First-principles data

When Cu₂WS₄(001) deposited on CaSb₂O₆(101̄2) is calculated with r2SCAN+rVV10 with HSE06 band edges, the valence band step from CaSb₂O₆ to Cu₂WS₄ is 1.75 eV and the conduction band step from CaSb₂O₆ to Cu₂WS₄ is -0.75 eV.

When InP(110) deposited on cubic CdSe(110) is calculated with r2SCAN+rVV10 with HSE06 band edges, the valence band step from CdSe to InP is 0.36 eV and the conduction band step from CdSe to InP is 0.35 eV.

When CuAlTe₂(110) deposited on AgInSe₂(110) is calculated with hybrid DFT (HSE06) (remark: not checked against measurements), the valence band step from AgInSe₂ to CuAlTe₂ is 0.63 eV and the conduction band step from AgInSe₂ to CuAlTe₂ is 1.85 eV.

We ran hybrid DFT (HSE06) on P-4m2 Ga2AsP(001) [zincblende (100)] on F-43m GaP(100), fit 2 (remark: not checked against measurements) and found that its valence band step from GaP to Ga₂AsP is 0.32 eV and its conduction band step from GaP to Ga₂AsP is -0.13 eV.

When AlInP₂(001) [zincblende (100)] deposited on AlAs(100), lattice match 2 is calculated with r2SCAN+rVV10 with dielectric-dependent hybrid r2SCAN band edges (remark: not checked against measurements), the valence band step from AlAs to AlInP₂ is -0.08 eV and the conduction band step from AlAs to AlInP₂ is 0.05 eV.

When SiC(110) (F4̄3m) deposited on rhombohedral GeTe(112̄0) is calculated with r2SCAN+rVV10 with HSE06 band edges, the valence band step from GeTe to SiC is -1.16 eV and the conduction band step from GeTe to SiC is 0.35 eV.

We ran r2SCAN+rVV10 with HSE06 band edges on AlInP₂(112) [zincblende (110)] deposited on Cu₃VSe₄(110) and found that its valence band step from Cu₃VSe₄ to AlInP₂ is -0.18 eV and its conduction band step from Cu₃VSe₄ to AlInP₂ is 0.31 eV.

We ran r2SCAN+rVV10 with HSE06 band edges on P3121 Te(10-10) on Fm-3m Cs2PbCl6(100) and found that its valence band step from Cs₂PbCl₆ to Te is 2.11 eV and its conduction band step from Cs₂PbCl₆ to Te is 0.10 eV.

When P-4m2 InGaP2(112) [zincblende (110)] on Pnma LaGaO3(100) is calculated with r2SCAN+rVV10 with HSE06 band edges, the valence band step from LaGaO₃ to InGaP₂ is 3.44 eV and the conduction band step from LaGaO₃ to InGaP₂ is -0.29 eV.

When SrSnO₃(010) deposited on tetragonal BaTiO₃(100) is calculated with r2SCAN+rVV10 with HSE06 band edges, the valence band step from BaTiO₃ to SrSnO₃ is -0.49 eV and the conduction band step from BaTiO₃ to SrSnO₃ is -0.20 eV.

When trigonal GeO₂(101̄1) deposited on Li₂Se(110) is calculated with r2SCAN+rVV10 with HSE06 band edges, the valence band step from Li₂Se to GeO₂ is -3.15 eV and the conduction band step from Li₂Se to GeO₂ is -1.39 eV.

We ran r2SCAN+rVV10 with HSE06 band edges on GaP(100) deposited on ZnGeP₂(100), lattice match 3 (remark: not checked against measurements) and found that its valence band step from ZnGeP₂ to GaP is -0.11 eV and its conduction band step from ZnGeP₂ to GaP is 0.24 eV.

When hexagonal MoS₂(0001) deposited on PbI₂(0001) [4H polytype] is calculated with r2SCAN+rVV10 with HSE06 band edges, the valence band step from PbI₂ to MoS₂ is 1.02 eV.

We ran r2SCAN+rVV10 on I-42d MgSiAs2(101) on I-42d AgInS2(101), fit 2 (remark: this method missed its lab check) and found that its valence band step from AgInS₂ to MgSiAs₂ is -0.25 eV and its conduction band step from AgInS₂ to MgSiAs₂ is 0.40 eV.

We ran hybrid DFT (HSE06) on AgInSe₂(110) deposited on cubic CdSe(110) (remark: not checked against measurements) and found that its valence band step from CdSe to AgInSe₂ is 0.39 eV and its conduction band step from CdSe to AgInSe₂ is -0.11 eV.

We ran r2SCAN+rVV10 with HSE06 band edges on Sr₂Sn(001) deposited on Ba₂TiSi₂O₈(100) and found that its valence band step from Ba₂TiSi₂O₈ to Sr₂Sn is 4.84 eV and its conduction band step from Ba₂TiSi₂O₈ to Sr₂Sn is -0.49 eV.